{"compound": "CoHf2N2", "space_group": "I4/mmm", "method": "PET-OMat-S (machine-learned potential)", "formation energy [eV atom⁻¹]": -1.4}
{"compound": "(110) Ca3SiO4Br2 surface", "space_group": "P-1", "system": "8.8 Å film", "method": "HSE06", "EA [eV]": 1.9}
{"compound": "(100) Ag3AuLa3 surface", "space_group": "Imm2", "system": "9.3 Å film", "method": "HSE06", "work function Φ [eV]": 3.1}
{"compound": "AlCo2Zr", "space_group": "Fm-3m", "system": "Ga dopant on an Al site, 1 in 8", "method": "r2SCAN", "energy of substitution [eV]": 0.4}